First-principles data

| formula | space group | system | functional | remark | result |
|---|---|---|---|---|---|
| cubic boron nitride | - | V_B-V_N complex, charge +1, spin 1/2, about Cs symmetry, nucleus: N with 3 B at 1.47 to 1.50 Å, 2.74 Å from the atom with the most spin, mean of 2 alike | r²SCAN on HSE06 geometries | - | ¹⁴N quadrupole coupling constant e²qQ/h -2.06 MHz; atomic spin population (Voronoi partitioning) 0.107 electrons |
| β-Si3N4 | P63/m | Al on Si's site next to interstitial O, charge +1, spin 1, about C1 symmetry, nucleus: N with 2 Si at 1.73 to 1.75 Å and 1 Al at 1.83 Å, 3.0 Å from the atom with the most spin | HSE06 hybrid DFT | the sign means little, as η is near 1 | ¹⁴N quadrupole coupling constant e²qQ/h 1.87 MHz; nuclear quadrupole coupling asymmetry η 0.90 |
| wurtzite gallium nitride | P6₃mc, #186 | Si_Ga-V_Ga complex, charge -1, spin 1/2, about C1 symmetry, nucleus: N with 3 Ga at 1.92 to 1.93 Å, with the most spin | r²SCAN on HSE06 geometries | - | ¹⁴N quadrupole coupling constant e²qQ/h 3.64 MHz; atomic spin population (Voronoi partitioning) 0.789 electrons |
| Si2N2O | Cmc21 | O on N's site next to a vacancy of Si, charge 0, spin 1/2, about C1 symmetry, nucleus: N with 1 N at 1.39 Å and 2 Si at 1.79 to 1.89 Å, 1.39 Å from the atom with the most spin | r²SCAN on HSE06 geometries | - | ¹⁴N quadrupole coupling constant e²qQ/h 4.51 MHz; atomic spin population (Voronoi partitioning) 0.324 electrons |
| wurtzite aluminum nitride | - | N_Al defect, charge -2, spin 1, about Cs symmetry, nucleus: N with 3 Al at 1.79 to 1.80 Å, 2.76 Å from the atom with the most spin, mean of 2 alike | r²SCAN on HSE06 geometries | - | ¹⁴N quadrupole coupling constant e²qQ/h -0.34 MHz; atomic spin population (Voronoi partitioning) 0.065 electrons |
| silicon-I | - | Ge_Si-Nᵢ complex, charge 0, spin 1/2, about Cs symmetry, nucleus: N with 3 Si at 1.73 to 1.77 Å, part of the defect, 1.73 Å from the atom with the most spin | PBEsol on HSE06 geometries | - | ¹⁴N quadrupole coupling constant e²qQ/h -2.20 MHz; atomic spin population (Voronoi partitioning) 0.013 electrons |
| m-hafnium oxide | - | N_O-V_O complex, charge 0, spin 1/2, on the O site with 4 Hf at a mean 2.20 Å and the O site with 3 Hf at a mean 2.08 Å, about C1 symmetry, nucleus: N with 4 Hf at 2.08 to 2.20 Å, part of the defect, 4.38 Å from the atom with the most spin | PBEsol on HSE06 geometries | the sign means little, as η is near 1 | ¹⁴N quadrupole coupling constant e²qQ/h 0.69 MHz |
| 4H-silicon carbide | - | N_C-Nᵢ complex, 4H polytype, charge +1, spin 1/2, on the quasi-cubic site of C, about Cs symmetry, nucleus: N with 4 Si at 1.85 to 1.92 Å, part of the defect, 3.78 Å from the atom with the most spin | r²SCAN on HSE06 geometries | - | ¹⁴N quadrupole coupling constant e²qQ/h -1.00 MHz; atomic spin population (Voronoi partitioning) 0.012 electrons |
| ordered Hf₀.₅Zr₀.₅O₂ | Pc, #7 | Nᵢ defect, polar orthorhombic phase, Hf and Zr in alternate (001) planes, charge 0, spin 1/2, about C1 symmetry, nucleus: N with 1 O at 1.34 Å, 1 Hf at 2.11 Å and 2 Zr at 2.12 to 2.89 Å, part of the defect and with the most spin | r²SCAN on HSE06 geometries | - | ¹⁴N quadrupole coupling constant e²qQ/h -6.15 MHz; atomic spin population (Voronoi partitioning) 0.682 electrons |
| quartz (silica) | P3₂21, #154 | C_O-N_O complex, charge 0, spin 1/2, about C1 symmetry, nucleus: N with 1 C at 1.45 Å and 2 Si at 1.75 to 1.76 Å, part of the defect, 1.45 Å from the atom with the most spin | r²SCAN on HSE06 geometries | - | ¹⁴N quadrupole coupling constant e²qQ/h 3.12 MHz; atomic spin population (Voronoi partitioning) 0.171 electrons |
| alpha-alumina | R3̄c, #167 | N_O-Hᵢ complex, charge +1, spin 1/2, about C1 symmetry, nucleus: N with 1 H at 1.03 Å and 4 Al at 1.93 to 2.22 Å, part of the defect and with the most spin | r²SCAN on HSE06 geometries | - | ¹⁴N quadrupole coupling constant e²qQ/h 4.34 MHz; atomic spin population (Voronoi partitioning) 0.611 electrons |
| α-quartz germanium dioxide | P3₁21, #152 | N_O defect, charge 0, spin 1/2, about C1 symmetry, nucleus: N with 2 Ge at 1.82 to 1.83 Å, part of the defect and with the most spin | r²SCAN on HSE06 geometries | the sign means little, as η is near 1 | ¹⁴N quadrupole coupling constant e²qQ/h 4.30 MHz |